Calculated properties

According to TASK on r2SCAN geometries, Zn2SnO4 (P4122) with Al on 3.12% of the Zn sites (7.7×10²⁰ cm⁻³) (periodic array of neutral dopants, site beside 6 O, at the undoped r2SCAN lattice, no spin-orbit coupling) (remark: not checked against measurements) has a calculated energy gap of the pure host crystal of 2.894 eV.
At the harmonic transition-state theory on r2SCAN+rVV10//rev-vdW-DF2 level, the elementary step MoO<sub>2</sub>I<sub>2</sub>* → MoOI<sub>2</sub>* + O* on NH-covered Mo(110) with 10.7 preadsorbed NH per nm² (1.12 nm² cell) (remark: the same calculation in rev-vdW-DF2 missed its lab check on clean surfaces' barriers; the layer rearranges into a higher form than its reference, and a lower one may exist; the saddle has no imaginary mode on a rigid slab; may be too fast, as any rise to the separated fragments isn't counted) shows a log10 of the forward rate coefficient in s⁻¹ at 200 °C of 8.5, a log10 of the forward rate coefficient in s⁻¹ at 300 °C of 9.1 and a log10 of the forward rate coefficient in s⁻¹ at 400 °C of 9.6.
According to HSE06 ΔSCF on r2SCAN geometries, the H<sub>i</sub>-Vac<sub>O</sub> complex in zircon-type HfSiO<sub>4</sub> (charge -1, atom: Si with 3 O at 1.68 to 1.71 Å, 1.4 Å from the defect) (remark: such values missed their lab check; the frozen core may make Si's shifts 10 to 20% too large) has a Si 2p binding energy shift with respect to the pristine bulk of -1.86 eV.
At the r2SCAN level, an O atom (bonded to 2 In, 1 Ga and 1 Zn; 3.46 Å from the defect) at an O vacancy (charge 0; the missing O was bonded to 1 In, 1 Ga and 1 Zn; nearest metals Ga at 1.7 Å, Zn at 1.7 Å, In at 2.9 Å, Ga at 3.1 Å and Ga at 3.2 Å) in amorphous indium gallium zinc oxide with an atomic ratio of In:Ga:Zn = 1:2:1 (remark: such values missed their lab check; a learned potential made the glass; includes a lasting rearrangement of the glass) shows an oxygen-17 quadrupolar coupling C_Q of 4.89 MHz and a quadrupolar asymmetry parameter η<sub>Q</sub> of 0.08.
At the ωB97M-V//ωB97X-D3(BJ) level, the gas-phase dissociative ionization e⁻ + La(OH)(OEt)2 → La(OH)(OEt)⁺ + OEt + 2 e⁻ (remark: not checked against measurements; a structure keeps a stray imaginary mode) shows a 0 K thermochemical threshold energy of 9.41 eV.
According to transition-state theory on r2SCAN+rVV10 with PBEsol's prefactor, a single Cr adatom at a square-microfacet (A-type) step on the Pd(111) surface (remark: this method missed its lab check on barriers; the slab's magnetism may be an artefact) has a terrace site-to-site jump frequency per path at 25 °C of 8.8e+10 s⁻¹.
At the r2SCAN+rVV10 level, the band of the antisymmetric deformation of CH3 bonded to C (mixed with the scissor of CH2 bonded to C and N; 3 modes per cell) at the reacting site after the step O-H* + (O)2Hf(NEtMe)2* → (O)3Hf(NEtMe)* + HNEtMe (earlier: Hf(NEtMe)4 binds at O-H and loses NEtMe as HNEtMe, then the grafted group loses NEtMe as HNEtMe to another O-H) on amorphous SiO<sub>2</sub> surface carrying 4.1 × 10¹⁴ OH/cm² (1.5 nm² cell) (remark: such values missed their lab check in r2SCAN+rVV10; one small patch, and a learned potential made the glass; the product may have lower forms) shows a min. harmonic freq. in the band of 1474 1/cm and a highest harmonic normal-mode frequency within the band of 1496 1/cm.
According to PBEsol ΔSCF on r2SCAN+rVV10 geometries, an N atom (bonded to 3 H, and to Zr of the surface; donating an H bond to O) of intact adsorbed NH3 on bare monoclinic ZrO2(-111) (coverage 0.75 per nm²) (remark: its lab check passed, but had no case like this) has a binding energy E<sub>b</sub> of the nitrogen 1s level with respect to the vacuum level of the surface without adsorbates (calibrated to one measured line) of 405.42 eV.
According to binary-encounter-Bethe (BEB) theory on G0W0 levels//ωB97X-D3(BJ), gaseous AlCl3(PH3) (name: trichloro(phosphine)aluminium) (remark: this method missed its lab check) has a maximum total electron ionization cross section σ<sub>max</sub> of 17.8 Å².
According to DD-PBE0 on HSE06 geometries, Mg on Hf's site next to S on O's site in monoclinic HfO2 in P21/c (charge +1, spin 1/2, on the O site with 3 Hf at a mean 2.08 Å, about C1 symmetry, nucleus: Hf with 7 O at 2.02 to 2.25 Å and 1 S at 3.15 Å, 3.15 Å from the atom with the most spin) (remark: this charge is never the stable one) has a Voronoi spin population of the atom of 0.003 electrons.
According to HSE06 on r2SCAN geometries, a Ga atom (bonded to 5 O; 3.21 Å from the defect) at an O vacancy holding two H (charge 0; as two H on metals; the missing O was bonded to 1 In and 2 Ga; nearest metals Ga at 1.8 Å, In at 2.2 Å, Ga at 2.4 Å, Ga at 3.4 Å and Ga at 3.8 Å) in amorphous indium gallium zinc oxide with an atomic ratio of In:Ga:Zn = 2:3:1 (remark: such values missed their lab check; a learned potential made the glass) has a ⁷¹Ga NMR quadrupolar coupling parameter C_Q of 18.7 MHz.
At the r2SCAN on HSE06 geometries level, the Zn<sub>Al</sub>-Ge<sub>Al</sub> complex in α-Al<sub>2</sub>O<sub>3</sub> in #167 (charge +1, spin 1/2, about C1 symmetry, nucleus: O with 3 Al at 1.86 to 1.95 Å and 1 Zn at 1.92 Å, 3.93 Å from the atom with the most spin) shows a quadrupolar coupling constant χ of oxygen-17 of -3.89 MHz and a Voronoi spin population of the atom of 0.156 electrons.
According to r2SCAN, O trapped at a vacancy of C in TiC in Fm-3m (remark: not checked against measurements) has a log₁₀(N<sub>vac</sub>/N<sub>host</sub>) for a trapped O fraction of 0.5 at T = 100 °C of -56.0, a log₁₀(N<sub>vac</sub>/N<sub>host</sub>) for a trapped O fraction of 0.5 at T = 400 °C of -30.8 and a log₁₀(N<sub>vac</sub>/N<sub>host</sub>) for a trapped O fraction of 0.5 at T = 800 °C of -19.1.
According to r2SCAN, the Vac<sub>Zn</sub>-Sn<sub>Zn</sub> complex in zincblende ZnS (in the lowest form on its migration path) (remark: a rival form or path lies close; not checked against measurements) has a P<sub>min</sub> (q = 0), lowest principal value of the elastic dipole tensor P<sub>ij</sub> (P > 0 for expansion) of 1.4 eV, a second-largest principal component of the elastic dipole tensor for charge state 0 (positive if the defect expands the lattice) of 1.7 eV and a largest eigenvalue of the defect force-dipole tensor at charge 0 (positive when the defect expands the lattice) of 1.9 eV.
According to r2SCAN, a pair of substitutional manganese (replacing ruthenium) and interstitial carbon atoms in Ru in #194 (96-site supercell, 3.34 Å apart, sharing 3 host neighbours, C beside 6 Ru) has a change in total relaxation volume on association of the two defects of 0.0 Å^3, a greatest distance moved by a host atom of 0.11 Å, a q<sub>Bader</sub>(Mn) of 0.70 e, a shortest manganese-ruthenium distance of 2.62 Å, a distance of the manganese atom from its nominal lattice position of 0.04 Å and a q<sub>Bader</sub>(C) of -0.84 e.
At the RPBE//rev-vdW-DF2 level, the reaction Ir(MeCp)(cod)* → Ir(cod)* + (MeCp)* on Ir(211) precovered with 5.5 H per nm² (1.82 nm² cell, cod: 1,5-cyclooctadiene) (remark: an adsorbate's ring lies on the surface, and has nearly left its metal; the reactant is unbound in this method, so this means little) shows a forward activation barrier from the adsorbed reactant of 0.05 eV.
According to LAK on r2SCAN geometries, an O atom (bonded to 4 In; 3.47 Å from the defect) at an O vacancy holding one H (charge +1; as H on metal; the missing O was bonded to 2 In and 2 Zn; nearest metals Zn at 1.7 Å, Zn at 1.8 Å, In at 2.5 Å, In at 2.7 Å and Zn at 3.6 Å) in amorphous indium gallium zinc oxide with an atomic ratio of In:Ga:Zn = 3:1:1 (remark: such values missed their lab check; a learned potential made the glass) has an oxygen-17 quadrupolar coupling C_Q of 3.52 MHz.
According to r2SCAN+rVV10//rev-vdW-DF2, Ni(dmap)2 adsorbed on Ni/Si-terminated NiSi(111) precovered with 1.3 dmap per nm² (1.54 nm² cell, dmap: 1-dimethylamino-2-propoxide) (remark: the same calculation in rev-vdW-DF2 missed its lab check on clean surfaces) has an E<sub>ads</sub> (negative if bound) of -4.50 eV.
At the r2SCAN ΔSCF on r2SCAN+rVV10 geometries level, a Cl atom (in Cl3Si; bonded to Si; one of 3 alike) of the adsorbed product of the step SiCl3* → SiCl2* + Cl* (earlier: Si2Cl6 dissociates at its bond to SiCl3; SiCl3 = trichlorosilyl) on bare β-Si3N4(0001) (coverage 0.67 per nm²) (remark: not checked against measurements; the surface is metastable, as it has a lower form; the product may have lower forms) shows a ΔBE(Cl 2p3/2) vs. Cl bonded to Si in Si<sub>2</sub>Cl<sub>6</sub>(g) of -1.88 eV, an initial-state component of the Cl 2p3/2 binding energy shift with respect to Cl bound to Si in gaseous Si<sub>2</sub>Cl<sub>6</sub> of -0.86 eV and a core-hole screening part of the Cl 2p3/2 CLS relative to Cl bonded to Si in an isolated Si<sub>2</sub>Cl<sub>6</sub> molecule of -1.02 eV.
According to ωB97M(2) with measured sublimation enthalpies and rev-vdW-DF2's formation energy of the solid, the reaction Ni(EtCp)2(g) + 1/2 [Al(N(CH3)2)3]2(g) → NiAl(s) + 2 cyclo[C(CHCH3)CHCHCHCH](g) + 3/2 HN(CH3)2(g) + 3/2 CH3NCH2(g) + H2(g) (remark: the same calculation in ωB97M-V missed its lab check) has a reaction enthalpy ΔH at T = 298 K of 4.80 eV.
At the PBEsol at r2SCAN's lattice level, the Y<sub>Zr</sub>-N<sub>O</sub> complex in ordered Hf<sub>0.5</sub>Zr<sub>0.5</sub>O<sub>2</sub> in #7 (polar orthorhombic phase, Hf and Zr in alternate (001) planes, charge 0, at a 3-fold site of O, C1 symmetry, local vibrational mode: the only one) (remark: its lab check passed, but had no case like this; may lie within the host's longitudinal optical band) shows a ν<sub>harm</sub> of 820 1/cm.
According to r2SCAN with HSE06 band edges + a hydrogenic model with r2SCAN's band mass, the Li<sub>Ga</sub> defect in ordered Ga<sub>0.875</sub>Al<sub>0.125</sub>As in #216 (an ordered alloy, on the 24g site with 4 As neighbours at a mean 2.46 Å, in the growth that favours it most, with chemical potentials relative to the elements of -1.15 eV for Li and -0.89 eV for Ga) (remark: not checked against measurements) has an E<sub>form</sub> at the VBM (q = 0) of 2.32 eV and an E<sub>form</sub> at the VBM (q = -1) of 2.36 eV.
According to HSE06, the Ag<sub>Ga</sub> defect in GaN (charge -1, spin 1/2, about C3v symmetry, nucleus: N with 3 Ga at 1.88 to 1.90 Å and 1 Ag at 2.20 Å, 3.53 Å from the atom with the most spin, mean of 3 alike) has a ¹⁴N HFC principal value A<sub>ii</sub> (lowest in magnitude) of 0.43 MHz, a nitrogen-14 hyperfine interaction tensor eigenvalue with the middle absolute value of 0.51 MHz, a largest-magnitude principal value of the ¹⁴N hyperfine tensor of 10.4 MHz and a core-polarization contribution to the ¹⁴N isotropic hyperfine coupling constant of -3.17 MHz.
According to r2SCAN ΔSCF on r2SCAN+rVV10 geometries, an N atom (bonded to 3 F, and to Co of the surface) of intact adsorbed NF3 on clean Co(0001) (coverage 1.19 per nm²) (remark: its lab check passed, but had no case like this; at best metastable, as a reacted form is lower) has a binding energy of the N 1s photoemission line (zero at the Fermi level, calibrated using one measured line) of 404.68 eV.